{"compound": "CrB-type ScSi", "space_group": "Cmcm", "method": "the RPA on a reaction (on r2SCAN's orbitals)", "energy given off on taking up H2 by the RPA [eV per molecule]": 0.45}
{"compound": "Ga2Nb3", "space_group": "No. 127", "method": "the RPA on a reaction (on r2SCAN's orbitals)", "energy given off on taking up H2 by the RPA [eV per molecule]": 0.11}
{"compound": "Y4Si3", "space_group": "No. 220", "method": "the RPA on a reaction (on r2SCAN's orbitals)", "energy given off on taking up H2 by the RPA [eV per molecule]": 1.89}
{"compound": "IrZr", "space_group": "No. 63", "method": "the RPA on a reaction (on r2SCAN's orbitals)", "energy given off on taking up H2 by the RPA [eV per molecule]": 0.57}
{"compound": "Al2CoZr6", "space_group": "No. 189", "system": "reaction: uptake_H2", "method": "the RPA on a reaction (on r2SCAN's orbitals)", "energy given off on taking up H2 by the RPA [eV per molecule]": 1.61}
{"compound": "AlNi3Sc3", "space_group": "No. 63", "method": "the RPA on a reaction (on r2SCAN's orbitals)", "energy given off on taking up H2 by the RPA [eV per molecule]": 1.91}